{"formula": "NbHfB2", "sg": "Cmcm", "xc": "r²SCAN", "net magnetic moment [μB/atom]": 0.00}